Simulation summary

| formula | symmetry | theory | result |
|---|---|---|---|
| BaSrAs2 | P-62m | r2SCAN+rVV10 | mean on site force constant (Ba) 90 N/m; mean on site force constant (Sr) 57 N/m; mean on site force constant (As) 83 N/m |
| Sr2PdScO6 | P21/c, no. 14 | r2SCAN meta-GGA | mean on site force constant (Sr) 83 N/m; mean on site force constant (Pd) 619 N/m; mean on site force constant (Sc) 194 N/m; mean on site force constant (O) 167 N/m |
| HoCoSi2 | Cmcm | r2SCAN meta-GGA | mean on site force constant (Ho) 121 N/m; mean on site force constant (Co) 196 N/m; mean on site force constant (Si) 154 N/m |
| NaBa3BiO6 | R-3c | r2SCAN meta-GGA | mean on site force constant (Na) 55 N/m; mean on site force constant (Ba) 103 N/m; mean on site force constant (Bi) 459 N/m; mean on site force constant (O) 118 N/m |